Calculated properties

## Ir (space group Fm-3m), randomly placed Hf atoms on Ir sites, 2.9 per 100 lattice sites, atoms at rest, averaged over directions
LDA + Kubo-Greenwood on PBEsol geometries results
remark: spin-orbit coupling, which is left out, would probably raise it
ρ0: 9.3 micro-ohm cm
ratio of residual resistivity ρ0 to defect content: 3.2 μΩ cm per % of sites